Calculated properties

Task: estimate the r2SCAN meta-GGA result for an In atom (bonded to 5 O at 2.09 to 2.32 Å) in amorphous In2O3 (defect-free, quenched sample 2) (remark: such values missed their lab check, which had only other elements; a learned potential made the glass).
Answer: ¹¹⁵In nuclear quadrupole coupling constant (C_Q) 240 MHz and quadrupolar asymmetry parameter ηQ 0.84

Task: estimate the rev-vdW-DF2 result for the reaction CHCHCHCHC* → CHCHCHCH* + C* on Si-terminated C54-TiSi2(111) (remark: the surface itself rearranges).
Answer: transition-state C–C bond length for the bond being broken 2.11 Å, absolute value of the transition-state imaginary frequency, frozen slab 249 1/cm, Bader charge on the adsorbate in the transition state (net) -3.74 e and zero-point energy correction to the forward activation energy -0.09 eV